Computed values

LaB₆ (No. 221), strontium-for-lanthanum substitution, 1 in 8; r2SCAN meta-GGA; ΔE_sub 0.7 eV
InGaAs₂(100) slab (No. 31), 8.3 Å film; r2SCAN meta-GGA; electron affinity 3.8 eV
stannite Cu₂HgGeS₄, neutral sulfur-site vacancy, under +1.5% of biaxial strain in the (001) plane, 32-atom cell, from the pure elements; MACE-MPA-0+D3(BJ) (machine-learned potential); E_form 1.8 eV
Sb₂S₃ (No. 166), neutral antimony-site vacancy, under +1.5% of biaxial strain in the (0001) plane, 35-atom cell; PBE+D3(BJ); average outward displacement of the defect's nearest neighbors 0.096 Å; greatest distance moved by any host atom 0.184 Å
L12 Ni3Pt (Pm-3m); MACE-MPA-0 (machine-learned potential); Hill-averaged shear modulus GH 92.86 GPa; isotropic Young's modulus in the Voigt–Reuss–Hill (VRH) scheme 243.2 GPa; ΔH_mix from the Fm3̄m end members Pt and Ni -62.87 meV atom⁻¹
ZrSnS₄ (No. 10), isolated sheet, 1 layer; r²SCAN+rVV10; electron affinity 6.3 eV
ilmenite-type MgSnO₃(0001) slab, 14.1 Å film; revPBE+D3(BJ); electron affinity 3.3 eV
1T-TiSe₂, isolated sheet, 1 layer; optB88-vdW (remark: doubtful: it includes the strain energy of another functional's geometry); formation energy per atom -1.1 eV per atom
Pb6Zn2S3Se5 (Pm), neutral Se-on-S antisite (next to 3 Zn), 32-atom cell, from the pure elements; PET-OMat-S (machine-learned potential); E_form -0.1 eV
CdCuGe (No. 46); DFT (PBE) (remark: doubtful: it includes the strain energy of another functional's geometry); formation energy per atom 0.1 eV per atom
BiSb₃Sn₄O₁₄ (No. 166); SevenNet-0 (machine-learned potential); formation energy per atom -1.4 eV per atom
IrPt₂Ni₅Si₈ (No. 6), neutral antisite platinum on the nickel sublattice (site 4 of 5), 32-atom cell, from the pure elements; r2SCAN meta-GGA; E_form -0.4 eV